1. α-cristobalite SiO₂(101) surface with 4.9 single silanol groups/nm², reaction O-SiH2(NHtBu)* + iPrOH → O-SiH2(OiPr)* + tBuNH2 (co-reactant's ligand exchange; following O-H* + SiH2(NHtBu)2 → O-SiH2(NHtBu)* + tBuNH2; the grafted Si is bonded to one O of the surface), A_cell = 1.63 nm²: transition-state theory on HSE06-D3(BJ)//r2SCAN+rVV10 (remark: r2SCAN+rVV10 missed its lab check on barriers; a higher saddle may lie on the way) log10 k for the surface reaction of the adsorbed reactant (k in s⁻¹, 100 °C) 1.3, log10 k for the surface reaction of the adsorbed reactant (k in s⁻¹, 200 °C) 3.6, log10 k for the surface reaction of the adsorbed reactant (k in s⁻¹, 300 °C) 5.0, log10 k for the surface reaction of the adsorbed reactant (k in s⁻¹, 400 °C) 6.1
2. otherwise clean Si0.5Ge0.5(001)-2×1, strained to the lattice of Si (−2.0%), reaction PHC(CH3)3* → PC(CH3)3* + H* (decomposition of an adsorbed fragment; the group's H moves to a surface Ge atom that is three or more bonds from its site, and its P atom bonds to a surface Si atom that is two bonds from its site) at the two atoms of one dimer (Si-PHC(CH3)3 and Si-H), 2.36 nm² cell: transition-state theory on r2SCAN+rVV10 (remark: this method missed its lab check on barriers; may be too high, as neighbouring dimers tilt alike at a saddle; one random arrangement of the alloy) log₁₀ of the first-order rate constant for barrier crossing at 400 °C, in s⁻¹ 5.8, log₁₀ of the first-order rate constant for barrier crossing at 600 °C, in s⁻¹ 7.4, log₁₀ of the first-order rate constant for barrier crossing at 800 °C, in s⁻¹ 8.4, log₁₀ of the first-order rate constant for barrier crossing at 1000 °C, in s⁻¹ 9.1
3. hydrogen-passivated Ge(100)-2×1 surface with one hydrogen atom on each dimer atom, etch step (*Ge)2(*GeH)GeH + HCl(g) → (*Ge)2GeHCl + *GeH2 (HCl breaking the Ge-Ge dimer bond), A_cell = 1.28 nm²: transition-state theory on HSE06-D3(BJ)//r2SCAN+rVV10 with a ωB97M-V cluster correction (remark: r2SCAN+rVV10 missed its lab check on barriers; a lower path may exist) log₁₀ of the surface reaction rate constant k (s⁻¹) from the adsorbed state at 25 °C -14.9, log₁₀ of the surface reaction rate constant k (s⁻¹) from the adsorbed state at 250 °C -3.3
4. (0001) face of β-Si₃N₄ bearing 6.0 NH₂ and 6.0 NH per 100 Å², reaction N-H* + As(NMe2)3 → N-As(NMe2)2* + HNMe2 (first ligand exchange), A_cell = 1.50 nm²: transition-state theory on rev-vdW-DF2//r2SCAN+rVV10 (remark: r2SCAN+rVV10 missed its lab check on barriers) log10 k for the surface reaction of the adsorbed reactant (k in s⁻¹, 100 °C) -2.7, log10 k for the surface reaction of the adsorbed reactant (k in s⁻¹, 200 °C) 0.5, log10 k for the surface reaction of the adsorbed reactant (k in s⁻¹, 300 °C) 2.6, log10 k for the surface reaction of the adsorbed reactant (k in s⁻¹, 400 °C) 4.0
5. otherwise clean GaP(110), reaction Ga(C2H5)2* → GaC2H5* + H* + C2H4(g) (β-hydride elimination; the group's β H atom goes to a surface Ga atom that is three or more bonds from its site) at two bonded surface atoms (Ga-H and P-Ga(C2H5)2), 1.25 nm² cell: transition-state theory on HSE06-D3(BJ)//r2SCAN+rVV10 (remark: not checked against measurements; the products lie above the transition state) base-10 logarithm of the rate constant in s⁻¹ for crossing the activation barrier at 400 °C 2.7, base-10 logarithm of the rate constant in s⁻¹ for crossing the activation barrier at 550 °C 4.5, base-10 logarithm of the rate constant in s⁻¹ for crossing the activation barrier at 700 °C 5.7
6. bare α-Al2O3(1-102), etch step *OH + *OH → *O + H2O(g) (H2O forming from OH and a neighbouring OH; once the site has reacted with 2 HBr), 1.22 nm² cell: transition-state theory on HSE06-D3(BJ)//r2SCAN+rVV10 (remark: not checked against measurements; the initial surface may have a lower form; the products lie above the transition state) base-10 logarithm of the rate constant k (s⁻¹) for crossing the activation barrier at 25 °C -11.2, base-10 logarithm of the rate constant k (s⁻¹) for crossing the activation barrier at 250 °C -0.5, base-10 logarithm of the rate constant k (s⁻¹) for crossing the activation barrier at 600 °C 5.1
7. otherwise H-terminated 3C-SiC(001)-(2×1) surface, reaction SiH2Cl* + H* → SiH2* + HCl(g) (elimination from an adsorbed fragment; the group's Cl leaves with the other site's H, and its Si atom bonds to that site) at the two atoms of one dimer (Si-SiH2Cl and Si-H), in-plane supercell area 1.52 nm²: transition-state theory on r2SCAN+rVV10 (remark: not checked against measurements; a higher saddle may lie on the way; other bonds change too) log₁₀ of the first-order rate constant for barrier crossing at 1100 °C, in s⁻¹ 4.2, log₁₀ of the first-order rate constant for barrier crossing at 1350 °C, in s⁻¹ 5.8, log₁₀ of the first-order rate constant for barrier crossing at 1600 °C, in s⁻¹ 6.9
8. bare monoclinic HfO2(-111), reaction SiCl3* → SiCl2* + Cl* (further dissociation; following Si2Cl6 → SiCl3* + SiCl3*; the grafted Si is bonded to one O of the surface; SiCl3 = trichlorosilyl), 1.31 nm² cell: transition-state theory on RPBE//r2SCAN+rVV10 (remark: not checked against measurements; this method's largest rise lies between other states) log₁₀ of the first-order rate constant for barrier crossing at 100 °C, in s⁻¹ -2.9, log₁₀ of the first-order rate constant for barrier crossing at 200 °C, in s⁻¹ 0.2, log₁₀ of the first-order rate constant for barrier crossing at 300 °C, in s⁻¹ 2.3, log₁₀ of the first-order rate constant for barrier crossing at 400 °C, in s⁻¹ 3.7
9. H-covered AlN(0001), reaction H* + H* → H2(g) (recombinative desorption) at two neighbouring top atoms (Al-H and Al-H), H on three top atoms in four, 1.00 nm² cell: transition-state theory on HSE06-D3(BJ)//r2SCAN+rVV10 (remark: r2SCAN+rVV10 missed its lab check on barriers; a higher saddle may lie on the way; the products lie above the transition state) base-10 logarithm of the rate constant in s⁻¹ for crossing the activation barrier at 1100 °C 4.7, base-10 logarithm of the rate constant in s⁻¹ for crossing the activation barrier at 1350 °C 6.1, base-10 logarithm of the rate constant in s⁻¹ for crossing the activation barrier at 1600 °C 7.1
10. otherwise hydrogen-terminated Si(001) 2x1 surface, reaction Si3H8(g) → Si3H7* + H* (dissociative adsorption) at neighbouring atoms of two dimers in one row (bare Si and bare Si), in-plane supercell area 2.36 nm²: transition-state theory on rev-vdW-DF2//r2SCAN+rVV10 (remark: r2SCAN+rVV10 missed its lab check on barriers) log10 k (s⁻¹) for barrier crossing from the adsorbed state, 1000 °C 12.0
11. amorphous InGaZnO₄ with a surface OH density of 6.9 nm⁻², reaction O-H* + In(NMe2)3 → O-In(NMe2)2* + HNMe2 (first ligand exchange), A_cell = 1.16 nm²: transition-state theory on HSE06-D3(BJ)//r2SCAN+rVV10 (remark: r2SCAN+rVV10 missed its lab check on barriers; a barrierless path may exist; a higher saddle may lie on the way; a lower path may exist; one patch of a glass that a learned potential made; the products lie above the transition state) log10 k for the surface reaction of the adsorbed reactant (k in s⁻¹, 100 °C) 4.6, log10 k for the surface reaction of the adsorbed reactant (k in s⁻¹, 200 °C) 6.3, log10 k for the surface reaction of the adsorbed reactant (k in s⁻¹, 300 °C) 7.5, log10 k for the surface reaction of the adsorbed reactant (k in s⁻¹, 400 °C) 8.3
12. clean Al(111), reaction MoOCl4 → MoOCl3* + Cl* (dissociative adsorption), in-plane supercell area 1.10 nm²: transition-state theory on r2SCAN+rVV10 (remark: this method missed its lab check on barriers; a lower path may exist; a structure isn't fully relaxed; the saddle may be that of another motion) log10 k (s⁻¹) for barrier crossing from the adsorbed state, 100 °C 11.8, log10 k (s⁻¹) for barrier crossing from the adsorbed state, 200 °C 11.9, log10 k (s⁻¹) for barrier crossing from the adsorbed state, 300 °C 12.0, log10 k (s⁻¹) for barrier crossing from the adsorbed state, 400 °C 12.1